First-principles data

r2SCAN run on Li2PbGeS4 in I-42m, #121 finished: calculated smallest direct gap = 2.695 eV
r2SCAN run on Ti3Ni in P4/mmm, #123, in the unit cell of Zr3Ni finished: DOS within ~0.2 eV of EF = 1.636 states/eV per atom, mean magnitude of the group velocity on the Fermi surface = 1.640 10⁵ m/s, orientationally averaged unscreened plasma frequency = 2.603 eV, in-plane Drude plasma frequency = 2.870 eV, bare c-axis plasma frequency ωp,c = 1.964 eV, mean ρ0 × λ over crystal directions = 14.44 10⁻¹⁶ Ω m²
r²SCAN+D3(BJ) run on Sn2NbTe2 in I4/mmm (remark: without LO-TO splitting) finished: highest optical phonon frequency at Γ = 174 cm⁻¹
HSE06+D3(BJ) run on ordered InSe2.5S0.5 in P1, #1 finished: formation energy from the elements = -0.4 eV/atom
PBEsol run on RbKAuP in P21/m, #11 finished: lowest zone-center optical phonon frequency (negative if imaginary) = 41.83 cm⁻¹
PBEsol run on Sr3Hf2TiPt6 in Cmmm, #65 finished: volume = 20 Å³/atom
PBEsol run on Y3Sc5O4 in C2 (remark: without LO-TO splitting) finished: highest optical phonon frequency at Γ = 466 cm⁻¹
HSE06 run on IrAsTe in P213 finished: calculated smallest direct gap = 2.040 eV